Computed values

triclinic ZrGeSi4N8 [P1] by GGA-PBE => mixing enthalpy with respect to Cc GeSi2N4 and Cc ZrSi2N4 72.03 meV atom⁻¹